Simulation summary

Within DFT (PBEsol), the hafnium tantalum carbide HfTaC2 (space group P4/mmm, No. 123) (remark: doubtful) is found to have a mixing enthalpy with respect to Fm-3m TaC and Fm-3m HfC of -28.26 meV atom⁻¹.